Simulation summary

bare Ge(100) slab with p(2×2) dimer buckling, Cl atom (in Cl3Hf; bonded to Hf, and to Ge of the surface) of the adsorbed product of the step HfCl4 → HfCl3* + Cl*, θ = 0.78 nm⁻² by PBEsol ΔSCF on r²SCAN+rVV10 geometries (remark: its lab check passed, but had no case like this; the product may have lower forms) -> Cl 2p3/2 BE (vs. E_vac of the adsorbate-free surface, one-point calibration to experiment) 204.11 eV
reaction Mo((CH3)3CN)2(N(CH3)2)2(g) + 2 SiH2I2(g) → MoSi2(s) + (CH3)3CNH2(g) + CH3C(CH2)CH3(g) + 2 CH3NCH2(g) + 1/2 H2(g) + 1/2 N2(g) + 4 HI(g) by optB88-vdW//rev-vdW-DF2 (remark: this method missed its lab check, putting depositions too far uphill) -> reaction energy (electronic) 3.97 eV, reaction free energy at 200 °C with each gas at 1 bar -0.49 eV, reaction free energy at 300 °C with each gas at 1 bar -1.30 eV, reaction free energy at 400 °C with each gas at 1 bar -2.12 eV
gas-phase dissociation BMe(NMe2)2⁺ → BMe(NMe2)⁺ + NMe2 by ωB97M-V//ωB97X-D3(BJ) (remark: not checked against measurements) -> fragmentation energy at 0 K 2.70 eV
bond scission of adsorbed OSiO that gives SiO* and O* on iridium (111) by RPBE//rev-vdW-DF2 -> transition-state energy relative to the adsorbed reactant 0.85 eV